Crystal, Symmetry, Theory, V/N [A^3/atom]
V5Pt, "C2/m, monoclinic", r2SCAN meta-GGA, 13.4
TiVGaN, "P-3m1, trigonal", r2SCAN meta-GGA, 12.2
Rb3Mg2Cl7, "I4/mmm, tetragonal", r2SCAN+rVV10, 26.6
SmPt3B, "P4mm, tetragonal", r2SCAN meta-GGA, 16.1
La2Ni, Pnma, r2SCAN meta-GGA, 26.9
HfCo4Al, F-43m, r2SCAN meta-GGA, 12.8
Si2N3H, Cmc21, r2SCAN+rVV10, 9.9
Li6Mg, R-3, r2SCAN+rVV10, 20.8